Sc2TiO5 in Cmc21 by DFT (r2SCAN) → net magnetization 0.00 Bohr magnetons per atom
LaBiMgGeO6 in R3 by r²SCAN+U → formation enthalpy -2.53 eV per atom
Al5 Ga1 In5 S17 Sc1 Te1 in No. 1, substitutional Be impurity at the Al site by r²SCAN, against HSE06's band edges → dopant acceptor ionization energy EA − EV 0.67 eV, depth of the defect's deepest level from the nearer band edge 0.67 eV
B2 Be3 Ga4 N12 Si3 in No. 7 by hybrid DFT (HSE06) → calculated Eg 5.97 eV
Ga13SbAs7P7 in R3 by hybrid DFT (HSE06) → net magnetization 0.00 Bohr magnetons per atom
Al2 Li2 Pt1(0001) in No. 166 by RPBE → O adsorption energy (RPBE) -1.33 eV
Ca1 Cd1 F6 Pb1 in No. 129 by r²SCAN+rVV10 → mean atomic volume 14.3 A^3/atom
Co9 Ga8 Sb2(0 0 1) in No. 12 by DFT (r2SCAN) → γ_surf 0.14 J/m²
C5 N1 Ti3 W3 in No. 186 by DFT (r2SCAN) → G-modulus 237 GPa, Young's modulus 575 GPa
Mg2 Nd1 Ni1 in No. 63 by DFT (r2SCAN) → mean atomic volume 21.6 A^3/atom
Be2 In1 N5 Si2 in No. 5 by DFT (r2SCAN) → formation enthalpy -1.03 eV per atom
ordered BaTa₀.₅Nb₀.₅CN in No. 51 by DFT (r2SCAN) → formation enthalpy -0.86 eV per atom
LaBiMg6O9 in P21/m by DFT (r2SCAN) → G-modulus 58 GPa, Young's modulus 146 GPa
Ca3 In1 Ir3 in No. 63 by DFT (r2SCAN) → formation enthalpy -0.51 eV per atom
Cl2 O2 W1 in No. 9 by r²SCAN+D4 → volumetric mass density 4.56 g/cm3, E_compound − E_competing phases -23 meV atom⁻¹; vs measured: Cl2 O2 W1 (orthorhombic): density = 4.67 g/cm³ (298 K)
Ag2 K1 O4 V1 in No. 140 by r²SCAN+rVV10 → mean atomic volume 17.1 A^3/atom